Computed values

Compound, Symmetry, Case, Theory, Density of electronic states g(E) within roughly 0.4 eV on either side of the Fermi level [states/eV per atom]
ScTaInC, P3m1, P3m1 order with 33% unlike pairs, LAK, 0.268